{"compound": "CH4* → CH3* + H* on Al/Ir-terminated IrAl(110) with 7.8 CH3/nm² preadsorbed", "system": "1.02 nm² surface supercell", "method": "r2SCAN+rVV10//rev-vdW-DF2", "remark": "not checked against measurements", "reaction energy (each species adsorbed separately) [eV]": 0.85}
{"compound": "a free-standing (001) film of 6 cation layers cut from monoclinic (P21/c) ZrO2", "system": "2×1 cell, bare, doped with 2 Nd for Zr and 1 O vacancy per 54 Å² cell, dopants in the outermost cation layer", "method": "LDA on r2SCAN+rVV10 geometries", "remark": "the same calculation in r2SCAN+rVV10 missed its lab check; includes a lasting rearrangement of the host; the doped film is only metastable with the dopants in the middle; includes a rearrangement of a face with the dopants in the middle", "segregation energy from the film's middle (negative if favorable) [eV per Nd]": -0.709}
{"compound": "alpha-Al2O3", "system": "Pt incorporated on the Al sublattice, charge -2, spin 1/2, about C1 symmetry, nucleus: Al with 6 O at 1.86 to 1.97 Å, 4.59 Å from the atom with the most spin", "method": "HSE06", "remark": "this charge is never the stable one; the isotropic part lacks core polarization", "isotropic ²⁷Al hyperfine coupling a [MHz]": 6.38, "axial ²⁷Al hyperfine coupling b (A∥ = a + 2b) [MHz]": 0.56}
{"compound": "amorphous In-Ga-Zn oxide (In:Ga:Zn = 1:1:2)", "system": "O atom (bonded to 1 Ga and 3 Zn; 3.14 Å from the defect) at interstitial H (charge -1; as a hydroxyl; nearest metals Zn at 2.4 Å, Zn at 2.5 Å, Zn at 2.5 Å, Ga at 2.5 Å and Zn at 2.9 Å)", "method": "r²SCAN", "remark": "such values missed their lab check; a learned potential made the glass; it may ionize in a larger cell; metals trap two of the electrons, and in HSE06 such forms are almost never as stable as charge +1", "quadrupole coupling C_Q of ¹⁷O [MHz]": 2.02, "field-gradient asymmetry η": 0.76}
{"compound": "NO on α-cristobalite SiO2 (101) with 4.9 CH3 groups bonded to Si per square nanometre", "system": "coverage 0.61 per nm², reacted: CH3NO (with CH3 from the surface, on Si)", "method": "rev-vdW-DF2//r2SCAN+rVV10", "remark": "not checked against measurements; other products may be lower", "reactive adsorption energy from the gas (negative if exothermic) [eV]": -0.77}
{"compound": "an N vacancy near the interface of pseudomorphic Al0.5Ga0.5N on GaN(0001)", "system": "1.5 Å into the Al0.5Ga0.5N from interface 2, the N face, (000-1), of GaN against Al0.5Ga0.5N, at a site bonded to 2 Al + 2 Ga", "method": "HSE06", "remark": "one site in one model", "net spin moment (charge state +1) [μB]": 0.00, "shortest distance across the vacancy, Ga-Ga (charge state +1) [Å]": 3.07}
{"compound": "HCOOH* → COOH* + H* on Mo(321) precovered with 2.7 CH2CHCH2/nm²", "system": "1.11 nm² surface supercell", "method": "r2SCAN+rVV10//rev-vdW-DF2", "remark": "not checked against measurements", "reaction energy (each species adsorbed separately) [eV]": -0.57}
{"compound": "Cr at the (20-21)[1-210] symmetric tilt grain boundary in hcp Ru", "system": "substituting for Ru 2.2 Å from the boundary plane, one solute atom per 0.72 nm²", "method": "r²SCAN", "remark": "this method missed its lab check", "segregation energy from a substitutional site in bulk Ru (negative if bound) [eV]": -0.06}
{"compound": "bare θ-TaN(0001), ending in Ta", "system": "ordered monolayer of the thiol C18H38S (R-SH → RS* + ½ H2, R = octadecyl), 5.38 molecules/nm², 2 per cell", "method": "optB88-vdW on rev-vdW-DF2 geometries", "remark": "not checked against measurements; the uncoated surface has a lower, rebuilt form", "reaction energy per molecule (from the uncoated surface and the gas, negative if favourable) [eV]": -4.72}
{"compound": "amorphous In-Ga-Zn-O (In:Ga:Zn = 3:2:1)", "system": "O atom (neighbours Ga at 1.90 Å (which has 5 O), In at 2.10 Å (6 O), In at 2.15 Å (6 O)), no defects, quench #3, broadening = 1 eV, energy calibrated to expt. ZnO peak", "method": "LAK with a full core hole on r2SCAN geometries", "remark": "such values missed their lab check; a learned potential made the glass", "onset of the O K-edge absorption (where the cross-section reaches 0.25 Mb) [eV]": 531.55, "centroid of the O K-edge absorption (over 528 to 548 eV) [eV]": 538.43, "peak energy of the O K-edge absorption (1st of 4 peaks) [eV]": 533.3, "peak energy of the O K-edge absorption (2nd of 4 peaks) [eV]": 538.2, "peak energy of the O K-edge absorption (3rd of 4 peaks) [eV]": 540.0, "peak energy of the O K-edge absorption (4th of 4 peaks) [eV]": 545.0}
{"compound": "gas-phase dissociative ionization e⁻ + IrCp(CO)(NCMe) → IrCp(NCMe)⁺ (rearranged) + CO + 2 e⁻", "system": "NCMe: acetonitrile", "method": "B2GP-PLYP-D3(BJ)//ωB97X-D3(BJ)", "remark": "not checked against measurements", "thermochemical threshold energy at 0 K [eV]": 8.80}
{"compound": "relaxed-Si0.25Ge0.75(001)/SiO2 heterostructure", "system": "Ge atom (bonded to 2 Si at 2.41 Å and 1 Ge at 2.48 Å; 0.0 Å from the defect's centre; 0.9 Å into the Si0.25Ge0.75 from the interface) at a Ge dangling bond (backed by two Si and one Ge) (charge 0; spin moment 1 μB; 0.9 Å into the Si0.25Ge0.75 from the interface) in a stack", "method": "HSE06", "remark": "one small model of the interface; the alloy is an ordered stand-in", "intrinsic-atomic-orbital (IAO) charge of Ge (ground state) [e]": -0.12}
{"compound": "RhSi", "space_group": "Pnma, No. 62", "system": "bound I–vacancy pair, with the vacancy on the Si site,, I adjacent to 6 Rh and 4 Si, including the cost of creating the vacancy, HI as I source with H2 as by-product, elemental reservoir for the removed Si", "method": "r²SCAN", "remark": "not checked against measurements", "solution energy (without zero-point energy) [eV]": 3.79, "solution energy (with zero-point energy) [eV]": 3.81}
{"compound": "H in a subsurface interstitial site below the Si-terminated (021) surface of C49-TiSi2", "system": "axes a < c < b, 1.2 H atoms/nm², most stable site up to 2.37 Å deep", "method": "rev-vdW-DF2", "remark": "the real surface would probably be partly covered by its own adatoms", "largest displacement of a host atom [Å]": 0.24, "strain energy of the host lattice [eV]": 0.19}
{"compound": "amorphous In-Ga-Zn-O (In:Ga:Zn = 2:1:3)", "system": "O atom (bonded to 2 In and 2 Zn; 3.68 Å from the defect) at an O vacancy holding one H (charge -1; as H on metal; the missing O was bonded to 2 In and 2 Zn; nearest metals Zn at 1.7 Å, In at 1.8 Å, Zn at 2.0 Å, In at 2.4 Å and In at 3.5 Å)", "method": "HSE06 on r2SCAN geometries", "remark": "such values missed their lab check; a learned potential made the glass; it may ionize in a larger cell; metals trap two of the electrons, and in HSE06 such forms are almost never as stable as charge +1", "quadrupole coupling C_Q of ¹⁷O [MHz]": -2.26}
{"compound": "bare monoclinic HfO2(-111)", "system": "N atom (in C2H6N; bonded to 2 C, and to Hf of the surface) of the adsorbed product of the step Sn(NMe2)4 → Sn(NMe2)3* + NMe2*, coverage 0.76 per nm²", "method": "HSE06 ΔSCF on r2SCAN+rVV10 geometries", "remark": "not checked against measurements; the product may have lower forms", "core-level N 1s binding-energy shift (relative to N bonded to 2 C and Sn in gaseous Sn(NMe2)4) [eV]": -1.30}